First-principles data

Crystal & System & Functional & Remark & Defect formation energy, q = +1 [eV] & Defect formation energy, q = -1 [eV] \\
\hline
amorphous indium zinc oxide (5:1 In:Zn) with one O replaced by Cl & at an O site originally bonded to Zn at 2.04 Å, In at 2.27 Å, In at 2.32 Å, In at 2.43 Å, In at 2.53 Å, Fermi level at the conduction band minimum, against ½Cl2 and ½O2 & HISS & a learned potential made the glass; not checked against measurements; one site in one model & 1.23 & 2.90 \\